Calculated properties

formula  symmetry  functional  result
Zr6ZnIn  P4/mmm  r²SCAN  reflectance at 450 nm 51 %; reflectance at 550 nm 57 %; reflectance at 633 nm 60 %; reflectance at 650 nm 60 %
Mo2N3  Cm  r²SCAN  mean Bader atomic volume of molybdenum 10.2 Å³; mean Bader atomic volume of nitrogen 11.2 Å³
Ni3Zn4  R-3m  r²SCAN  absorption cross section per unit volume of a small sphere in water from 400 to 700 nm 22 μm²/μm³; absorption cross section per unit volume of a small sphere in water from 700 to 1350 nm 4.6 μm²/μm³
Ho3TaO7  C222_1  r²SCAN  effective mass of electrons 1.60 mₑ